First-principles data

Sr2NiNbO6 (I4/m) by DFT-r2SCAN => formation energy per atom -2.68 eV atom⁻¹
Pnnm CuSe2(101) on Fm-3m TiN(100) by r2SCAN+rVV10 => ideal work of separation (W_sep) 1.22 J/m^2, shortest nearest-neighbor distance across the interface 2.67 angstrom, interfacial contact potential 2.33 eV
Cmc21 Ag2GeS3(100) on P63/mmc MoTe2(0001) by r2SCAN+rVV10 with HSE06 band edges => valence band step from MoTe₂ to Ag₂GeS₃ -0.728 eV, conduction band step from MoTe₂ to Ag₂GeS₃ -0.316 eV
rhombohedral In₆WO₁₂(123̄1̄) on top of rhombohedral CaCO₃(213̄4) by r2SCAN+rVV10 => ideal work of separation (W_sep) 1.22 J/m^2, shortest nearest-neighbor distance across the interface 2.12 angstrom, dipole potential step across the interface 0.411 eV
cubic Pt(111) on top of orthorhombic SrCaSn(001) by r2SCAN+rVV10 (remark: this method failed a lab check: work of separation) => ideal work of separation (W_sep) 2.85 J/m^2
R-3m Sr2NI(10-14) on P212121 Ag2SiO3(011) by r2SCAN+rVV10 => ideal work of separation (W_sep) 1.42 J/m^2, shortest nearest-neighbor distance across the interface 2.02 angstrom, dipole potential step across the interface -0.424 eV
cubic NiAl(110) on a rhombohedral GaF₃(101̄4) substrate by r2SCAN+rVV10 with HSE06 band edges (remark: this method failed a lab check: a barrier's change between two metals on one substrate) => φ_Bn 1.67 eV, φ_Bp 6.10 eV
tetragonal InGaAs₂(112) [zincblende (110)] on top of cubic MgAl₂O₄(110) by r2SCAN+rVV10 => ideal work of separation (W_sep) 1.12 J/m^2, shortest nearest-neighbor distance across the interface 1.94 angstrom, dipole potential step across the interface 1.00 eV